{"compound": "diamond cubic silicon", "system": "Mn_Si, global-minimum configuration found for each charge state", "method": "DD-r²SCAN", "transition level ε(1-/2-) measured from the VBM [eV]": 1.03, "pressure coefficient of ε(-1/-2) − E_V [meV/GPa]": 7, "linear pressure coefficient of E_CBM − ε(-1/-2) [meV/GPa]": -24}
{"compound": "zincblende zinc(II) selenide", "space_group": "F-43m", "system": "W_i", "method": "r²SCAN with HSE06 band edges", "remark": "a lower state may be missing; spin-orbit coupling matters here, and is left out; less sure for a partly filled d or f shell; an unsure finite-size correction; the host's gap may be too narrow", "transition level ε(3+/2+) measured from the VBM [eV]": 0.76, "transition level ε(3+/2+) measured down from the CBM [eV]": 1.66}
{"compound": "hexagonal lanthana", "space_group": "P-3m1", "system": "F_i", "method": "DD-RSH-CAM", "remark": "a lower state may be missing; r2SCAN misplaces the host's 4f levels; a charge may not be stable; the host's gap may be too wide; the guest may have taken a host atom's site; this method missed its lab check", "transition level ε(3+/2+) measured from the VBM [eV]": 1.10, "transition level ε(3+/2+) measured down from the CBM [eV]": 5.18, "transition level ε(2+/1+) measured from the VBM [eV]": 1.27, "transition level ε(2+/1+) measured down from the CBM [eV]": 5.01}
{"compound": "α-Si3N4", "space_group": "P31c", "system": "Pt on Si's site, on the 6c site with 4 N neighbours at a mean 1.74 Å", "method": "r²SCAN with HSE06 band edges", "remark": "spin-orbit coupling matters here, and is left out; less sure for a partly filled d or f shell; the host's gap may be too narrow", "transition level ε(2+/1+) measured from the VBM [eV]": 0.58, "transition level ε(2+/1+) measured down from the CBM [eV]": 5.55, "transition level ε(1+/0) measured from the VBM [eV]": 1.57, "transition level ε(1+/0) measured down from the CBM [eV]": 4.56, "transition level ε(0/1-) measured from the VBM [eV]": 2.67, "transition level ε(0/1-) measured down from the CBM [eV]": 3.46}